Simulation summary

- cubic SrNpN3 in Pm-3m: r²SCAN V/N 14.7 Å3/atom
- trigonal MgBe2N2 in P-3m1: r²SCAN mean LO-phonon energy ELO 104 meV, high-frequency dielectric constant ε∞ used in the polaron model 4.37, total (electronic + ionic) dielectric constant used for polaron modeling 11.6
- hexagonal Os3Be in P63/mmc: r²SCAN formation energy 0.26 eV per atom
- tetragonal CsGa3 in I-4m2: r²SCAN crystal density 5.45 g/cm^3, E_compound − E_competing phases -39 meV per atom, cohesive energy Ec 2.53 eV per atom
- tetragonal Re2Al3Ge in P4mm: r²SCAN calculated band gap 0.00 eV
- orthorhombic Zn4SbBr5 in Pmm2: r2SCAN+rVV10 with independent particles and HSE06's gap, where absorption reaches 1 per μm (remark: 1.88 eV above the gap) absorption onset (α = 1 μm⁻¹) 3.09 eV
- cubic Pd3CdH in Pm-3m: r²SCAN crystal density 10.92 g/cm^3, E_compound − E_competing phases -52 meV per atom, cohesive energy Ec 3.45 eV per atom, DOS at EF 0.55 per eV per atom
- cubic AgCuI2 in F-43m: r2SCAN+D4 effective mass of electrons 0.20 mₑ
- orthorhombic SrGaH5 in Pnma: r2SCAN+rVV10 calculated band gap 3.91 eV
- hexagonal YPdSn in P-6m2: r²SCAN formation energy -0.95 eV per atom
- BaAl2S4 in I422, window: 120 400: r²SCAN frequency of the most intense Raman mode in the 120–400 cm⁻¹ range 369 cm⁻¹, dS/dΩ of the strongest Raman line within 120–400 cm⁻¹ 387.6 10⁻⁹ per cm and steradian, total Raman dS/dΩ (non-LO modes, 120–400 cm⁻¹) 685.0 10⁻⁹ per cm and steradian, area of the strongest Raman peak at 120–400 cm⁻¹ normalized to the total area above 50 cm⁻¹ (LO phonons omitted) 54 %, maximum zone-center phonon frequency without the nonanalytic correction 516 cm⁻¹
- tetragonal Rb3AuPb4H2 in P-4m2: r2SCAN+rVV10 crystal density 6.47 g/cm^3, E_compound − E_competing phases 23 meV per atom, cohesive energy Ec 2.56 eV per atom
- tetragonal TaNbS in P4/nmm, wavelength: 633, thickness: 10: r²SCAN lowest principal plasma energy 2.13 eV, power reflection coefficient at 633 nm 58 %, Q_LSP (−ε′/ε″) at 633 nm 0.15, L* value 78, a* 1, CIELAB yellow-blue coordinate b* 6
- NbSeS3 in P1: r2SCAN+rVV10 m*_DOS,e 0.79 mₑ, electron effective mass in the lightest direction 0.25 mₑ, largest principal value of the conduction-band effective mass tensor 1.70 mₑ, energy separation to the next conduction band at the CBM 1.00 eV, hole density-of-states effective mass 1.58 mₑ, hole effective mass in the lightest direction 0.39 mₑ
- monoclinic YOBr2 in C2/m: r2SCAN+rVV10 with independent particles and HSE06's gap electronic contribution to the relative permittivity at the independent-particle level 3.97, Abbe value 24.3, linear absorption coefficient at a wavelength of 589 nm 0.00 per μm
- cubic Os2PtBe in F-43m: r²SCAN V/N 13.5 Å3/atom